DFT results

Task: estimate the r2SCAN with spin-orbit coupling, self-consistent result for L10 CoPt (P4/mmm).
Answer: self-consistent r2SCAN magnetocrystalline anisotropy constant K 3.99 MJ/m³ and E_MCA per magnetic atom (self-consistent r2SCAN+SOC) 0.665 meV

Q: What does r2SCAN with spin-orbit coupling, self-consistent give for Mn6FeZnN2 (P4/mmm)?
A: The self-consistent r2SCAN magnetocrystalline anisotropy constant K is -0.50 MJ/m³ and the E_MCA per magnetic atom (self-consistent r2SCAN+SOC) is -0.055 meV.

Task: estimate the r2SCAN with spin-orbit coupling, self-consistent result for Ta2FeB2 (P4/mbm).
Answer: self-consistent r2SCAN magnetocrystalline anisotropy constant K -3.37 MJ/m³ and E_MCA per magnetic atom (self-consistent r2SCAN+SOC) -1.1842 meV

Task: estimate the r2SCAN with spin-orbit coupling, self-consistent result for Co2B (I4/mcm).
Answer: self-consistent r2SCAN magnetocrystalline anisotropy constant K -2.07 MJ/m³ and E_MCA per magnetic atom (self-consistent r2SCAN+SOC) -0.166 meV

Q: What does r2SCAN with spin-orbit coupling, self-consistent give for Hf3CoN (Cmcm)?
A: The self-consistent r2SCAN magnetocrystalline anisotropy constant K is 0.277 MJ/m³ and the E_MCA per magnetic atom (self-consistent r2SCAN+SOC) is 0.133 meV.

Task: estimate the the calculation of magnetocrystalline anisotropy (cubic symmetry alone, to second order) result for FeCo10B3 (Fm-3m).
Answer: self-consistent r2SCAN magnetocrystalline anisotropy constant K 0.00 MJ/m³, E_MCA per magnetic atom (self-consistent r2SCAN+SOC) 0.000 meV, self-consistent r2SCAN anisotropy field 0.0 T, self-consistent r2SCAN energy-product limit 0 kJ/m³ and hardness parameter κ from self-consistent r2SCAN calculations 0.00

Task: estimate the r2SCAN with spin-orbit coupling, self-consistent result for Ti3VSe6 (R-3).
Answer: self-consistent r2SCAN magnetocrystalline anisotropy constant K -0.15 MJ/m³ and E_MCA per magnetic atom (self-consistent r2SCAN+SOC) -0.050 meV

Task: estimate the r2SCAN with spin-orbit coupling, self-consistent result for Ni4Ir (I4/mmm).
Answer: self-consistent r2SCAN magnetocrystalline anisotropy constant K -1.36 MJ/m³ and E_MCA per magnetic atom (self-consistent r2SCAN+SOC) -0.097 meV

Q: What does r2SCAN with spin-orbit coupling, self-consistent give for cementite (Fe3C) (Pnma)?
A: The self-consistent r2SCAN magnetocrystalline anisotropy constant K is 0.30 MJ/m³ and the E_MCA per magnetic atom (self-consistent r2SCAN+SOC) is 0.0241 meV.

Q: What does r2SCAN with spin-orbit coupling, self-consistent give for Fe2ReAl (Fm-3m)?
A: The self-consistent r2SCAN magnetocrystalline anisotropy constant K is -11.63 MJ/m³ and the E_MCA per magnetic atom (self-consistent r2SCAN+SOC) is -1.855 meV.